{"formula": "Li2O6SbTa", "sg": "R3, No. 146", "case": "neutral Sb vacancy defect, relative to the pure elements, supercell of 40 atoms", "xc": "AM05", "remark": "doubtful: it includes the strain energy of another functional's geometry", "E_f [eV]": 12.1}
{"formula": "H5Ti4", "sg": "P-42m, No. 111", "case": "neutral H vacancy defect (site 2 of 3), H-rich environment, 36 atoms per supercell", "xc": "DFT (PBE)", "E_f [eV]": 0.9}
{"formula": "In4PAs2Sb", "sg": "Pmm2", "case": "neutral Sb-on-P antisite, 32-atom cell, from the pure elements", "xc": "DFT (PBEsol)", "E_f [eV]": 0.4}
{"formula": "TiWAl6", "sg": "C2/m", "case": "neutral H interstitial, 24-atom cell, from the pure elements", "xc": "r2SCAN meta-GGA", "remark": "doubtful: it includes the strain energy of another functional's geometry", "E_f [eV]": 0.6}